Simulation summary

| crystal | system | theory | remark | ¹⁷O quadrupolar coupling constant C_Q [MHz] | quadrupole asymmetry parameter η |
|---|---|---|---|---|---|
| a-InGaZnO4 | O atom (of a hydroxyl; neighbours Ga at 1.89 Å (which has 5 O), In at 2.08 Å (5 O); H at 1.013 Å; 1.01 Å from the defect) at interstitial H (charge +1; as a hydroxyl; nearest metals Ga at 2.5 Å, In at 2.6 Å, In at 2.7 Å, In at 2.9 Å and Ga at 2.9 Å) | HSE06 on r²SCAN geometries | such values missed their lab check; a learned potential made the glass; includes a lasting rearrangement of the glass; the sign means little, as η is near 1 | 3.80 | 0.94 |